YbMgSi (Pnma), Ag substituting for Mg, 1 in 8 by mBEEF => near-Fermi-level density of states (DOS, window half-width ≈ 0.4 eV) 0.227 states/eV per atom
Y₃Sc₂ intermetallic (R3̄m), neutral yttrium-on-scandium antisite, 35-atom cell by r²SCAN => near-Fermi-level density of states (DOS, window half-width ≈ 0.4 eV) 1.611 states/eV per atom
Hf₂ZrIrN (hafnium zirconium iridium nitride) (Cmcm), lead replacing iridium, 1 in 6 by AM05 => near-Fermi-level density of states (DOS, window half-width ≈ 0.4 eV) 0.573 states/eV per atom
In4Ga3As2Sb5 (P1), neutral As vacancy (next to 4 Ga and 2 In), 28-atom cell by HSE => near-Fermi-level density of states (DOS, window half-width ≈ 0.4 eV) 0.378 states/eV per atom
La4Ag3Zn (P4/mmm), Au substituting for Zn, 1 in 4 by r2SCAN+SOC => near-Fermi-level density of states (DOS, window half-width ≈ 0.4 eV) 0.967 states/eV per atom
SrPdIn₄ intermetallic (P2₁/m) by HISS => near-Fermi-level density of states (DOS, window half-width ≈ 0.4 eV) 0.329 states/eV per atom
LaRh3 (C2/m), Ir substituting for Rh (site 3 of 3), 1 in 27 by HSE12s => near-Fermi-level density of states (DOS, window half-width ≈ 0.4 eV) 0.651 states/eV per atom
palladium monotelluride (R3m) by optB88-vdW => near-Fermi-level density of states (DOS, window half-width ≈ 0.4 eV) 0.467 states/eV per atom